Compound  Symmetry  Method  Remark  Alloy formation enthalpy from the P4/mmm parent compounds Ba<sub>2</sub>TiSnO<sub>6</sub> and Ba<sub>2</sub>ZrSnO<sub>6</sub> [meV atom⁻¹]
Ba4ZrTiSn2O12  I4/mmm  SCAN  doubtful: it includes the strain energy of another functional's geometry  -2.432